DFT results

hydroxylated (101) face of α-cristobalite SiO2 with 4.9 OH nm⁻² present as single silanols, band of the Si-O stretch of OH bonded to Mo and Si (mixed with the bend of OH bonded to Si; motion of the slab's own bonds; 2 modes per cell) at the reacting site after the step Mo(CO)6 → Mo(CO)5* + CO, A_cell = 1.6 nm²
functional: r2SCAN+rVV10
remark: such values missed their lab check in r2SCAN+rVV10; the product may have lower forms
harmonic wavenumber (intensity-weighted mean): 889 cm-1
harmonic wavenumber with D in place of H: 842 cm-1